DFT results

a freestanding (100)-oriented tetragonal Hf0.5Zr0.5O2 (P42/nmc) thin film with a thickness of 8 cation layers (indexed on a 3.6 × 3.6 × 5.2 Å cell, Hf and Zr in alternate planes, in-plane lattice relaxed, with areas as cut, bare) was studied in r²SCAN+rVV10 (remark: not checked against measurements; the film left that phase as it relaxed, and what it became depends on the search), where its slab energy in excess of the bulk crystal divided by the total area of both surfaces equals 1.168 J m⁻², its ΔE vs. bulk monoclinic (P21/c) equals 432.5 meV per cation and its absolute vacuum-level difference between the two surfaces equals 0.00 eV. Within one-shot HSE06 on r²SCAN+rVV10 orbitals and geometries, a free-standing HfO2 slab (parent phase: polar orthorhombic Pca21, orientation: (111), cation layers: 2) (polar axis: c, in-plane lattice: relaxed, areas: as cut, surfaces: bare, face labels: by as-cut polarization) (remark: not checked against measurements; the film left that phase as it relaxed, and what it became depends on the search) is found to have a slab energy in excess of the bulk crystal divided by the total area of both surfaces of 0.852 J m⁻² and a ΔE vs. bulk monoclinic (P21/c) of 669.1 meV per cation. a slab model of the orthorhombic Pbcn ZrO2 (001) surface (free-standing, 2 cation layers) (clean slab, indexed to a 5.0 × 5.6 × 5.2 Å bulk cell) was studied in r²SCAN on r²SCAN+rVV10 geometries (remark: not checked against measurements; the Pbcn crystal isn't quite a minimum; the film left that phase as it relaxed, and what it became depends on the search), where its slab energy in excess of the bulk crystal divided by the total area of both surfaces equals 1.263 J m⁻², its ΔE vs. bulk monoclinic (P21/c) equals 1238.5 meV per cation and its absolute vacuum-level difference between the two surfaces equals 0.00 eV.